First-principles data

crystal & symmetry & system & theory & remark & result \\
\hline
diamond-cubic Ge & Fd-3m & interstitial H, at the measured lattice, charge +1, atom: Ge with 1 H at 1.65 Å and 3 Ge at 2.43 Å, 1.7 Å from the defect & r2SCAN meta-GGA & - & Bader charge of Ge (ground state) 0.20 e; change in the Bader charge of Ge (from the perfect crystal) 0.20 e \\
fluorinated rutile GeO2(110) surface (5.6 terminal F/nm², 5.6 bridging F/nm²) & - & surface Ge atom (bonded to F and 5 O; 1.7 Å below the surface's top heavy atom; one of 6 alike) & r2SCAN on r2SCAN+rVV10 geometries & - & Bader charge of Ge (ground state) 2.60 e; Bader charge of Ge (with the core hole, counting its charge) 2.88 e \\
(100)-oriented Si0.5Ge0.5 in the 2×1 dimer reconstruction with one chemisorbed H at every dimer atom & - & surface Ge atom (bonded to H and 2 Ge, and to Sn of the adsorbate; 0.1 Å above the adsorbate-free surface's top heavy atom) beside reacted Sn(NMe2)4 (split into C6H18N3Sn (on Ge) and C2H6N (on Si)), areal coverage of 0.82 per square nanometer & r2SCAN on r2SCAN+rVV10 geometries & one random arrangement of the alloy; other products may be lower & Bader charge of Ge (ground state) 0.17 e; Bader charge of Ge (with the core hole, counting its charge) -0.06 e \\